PET-OMat-S (machine-learned potential) gives tetragonal NiCu2Zn3 in P4/mmm a volume per atom of 12.6 Å^3/atom.
PBEsol gives trigonal La2Pd6Zn in P-3m1 a volume per atom of 18.3 Å^3/atom.
PET-OMat-S (machine-learned potential) gives cubic MgAgCuIn in F-43m a volume per atom of 17.7 Å^3/atom.
PBEsol predicts that orthorhombic Mn2Fe10CoNi in Amm2 (remark: doubtful) has a volume per atom of 10.7 Å^3/atom.
PET-OMat-S (machine-learned potential) gives hexagonal Ti4AuC2As in P-6m2 a volume per atom of 13.7 Å^3/atom.
r2SCAN+D3(BJ) predicts that tetragonal Sc2GaSn3 in I4_1/amd has a volume per atom of 21.6 Å^3/atom.
HSE06 gives monoclinic Cs2PbGe2Te4 in C2/m a volume per atom of 38.0 Å^3/atom.
GFN1-xTB (tight binding) predicts that monoclinic AgCuAuI4 in C2 has a volume per atom of 33.4 Å^3/atom.
SCAN predicts that tetragonal CuAg2InTiSe4 in P-42m has a volume per atom of 26.4 Å^3/atom.
rev-vdW-DF2 gives orthorhombic H4Hg2N2BrCl in Pmm2 a volume per atom of 16.0 Å^3/atom.
r²SCAN gives monoclinic CoPd2Ni5 in C2/m a volume per atom of 11.9 Å^3/atom.
r2SCAN+SOC gives tetragonal SrRuGe3 in I4mm a volume per atom of 20.3 Å^3/atom.
MACE-MPA-0+D3(BJ) (machine-learned potential) predicts that monoclinic InAl3P3Sb in Pm has a volume per atom of 23.3 Å^3/atom.
r²SCAN gives rhombohedral Rb2AuCl in R-3m a volume per atom of 39.0 Å^3/atom.
PBEsol gives TaW4Al6 in Amm2 a volume per atom of 15.2 Å^3/atom.
PBEsol predicts that monoclinic SrCu3Ge2 in C2/m has a volume per atom of 17.2 Å^3/atom.
r²SCAN predicts that monoclinic Mg15Rh3Cu2Hg in C2/m has a volume per atom of 19.3 Å^3/atom.
PBEsol gives Pt2NiCuAl4 in P4mm a volume per atom of 13.3 Å^3/atom.
HSE06+D3 predicts that BiSbSSeTe in Pm has a volume per atom of 29.3 Å^3/atom.
SevenNet-0 (machine-learned potential) predicts that triclinic Ca3MgNb2N6 in P1 has a volume per atom of 15.0 Å^3/atom.
PBEsol predicts that orthorhombic Li4SnO4 in Cmcm has a volume per atom of 10.5 Å^3/atom.
PET-OMAD-S (machine-learned potential) predicts that monoclinic Pd3In4 in C2/m (remark: doubtful: it relaxed to a cell whose proportions differ from the given one's by over 8%) has a volume per atom of 20.5 Å^3/atom.
LDA gives rhombohedral Mn2SSe2 in R-3m a volume per atom of 16.4 Å^3/atom.
HSE06+D3 predicts that monoclinic HfTeSe4 in C2/m has a volume per atom of 26.9 Å^3/atom.